## trigonal ordered AlAs0.5Sb0.5 (No. 156)
hybrid DFT (HSE06) results
computed E_g (direct): 0.816 eV

## D022 titanium trialuminide, +1.5% biaxial strain in the (001) plane
DFT (PBEsol) results
lattice parameter a: 3.878 angstrom
unit-cell parameter c: 8.498 angstrom
calculated density: 3.348 g cm⁻³
average nearest-neighbor distance: 2.742 angstrom
distance from aluminum to the closest atom in its first coordination shell: 2.742 angstrom
longest Al–X distance (X = first-shell neighbor): 2.876 angstrom
measured: unstrained TiAl3 (D0_22, I4/mmm): a = 3.84, c = 8.58 Å; unstrained TiAl3 (I4/mmm): density = 3.4 g/cm³